LaCuAuSn$_{2}$ [#129] by r2SCAN => La 5d PDOS per atom integrated over occupied states 2.2, centroid of the occupied La 5d PDOS (E$_{F}$ = 0) -2.39 eV, La 4f PDOS per atom integrated over occupied states 0.2, centroid of the occupied La 4f PDOS (E$_{F}$ = 0) -1.60 eV, Cu 3d PDOS per atom integrated over occupied states 9.7, centroid of the occupied Cu 3d PDOS (E$_{F}$ = 0) -3.55 eV